[r²SCAN] rutile GeO2 (P42/mnm) doped with Nb on 4.17% of the Ge sites (1.5×10²¹ cm⁻³), periodic neutral impurities, r2SCAN lattice of the undoped host, spin-orbit coupling neglected (remark: not checked against measurements): calculated band center of the majority-spin Nb d states within the gap relative to E_VBM = 2.41 eV, calculated E_min(Nb d, majority spin, gap) − E_VBM = 2.40 eV, calculated top of the majority-spin Nb d level in the gap above the valence band edge = 2.42 eV, filling of the majority-spin Nb d level in the gap = 100 %, share on Nb of the majority-spin Nb d level in the gap = 79 %